Computed values

| formula | space group | case | functional | calculated band gap [eV] | observed |
|---|---|---|---|---|---|
| monoclinic In3Al3As4P2 | Cm | at 1.5 GPa | DFT-PBEsol | 0.97 | - |
| rhombohedral ScBi2Se4 | R-3m | - | rVV10 | 0.00 | - |
| tetragonal CoAl8 | I4/mmm | - | DFT-HSE06 | 0.00 | - |
| rhombohedral Zr4VB3N2 | R-3m | - | DFT-PBEsol | 0.00 | - |
| tetragonal Sr2Pd3CuBi4 | P-4m2 | -2.4% uniaxial strain along [100], other dimensions held | optB86b-vdW | 0.00 | - |
| trigonal NaZr2Cl6 | P-31m | on the lattice of NaTi2Cl6 | DFT-HSE06 | 0.00 | - |
| orthorhombic Yb4SiSe3 | Cmmm | - | DFT-HSE06 | 0.00 | - |
| hexagonal close-packed lithium metal | - | - | GW (G₀W₀@PBE) | 0.00 | Li (bcc, Im-3m): band gap 0 eV (a metal, no gap) |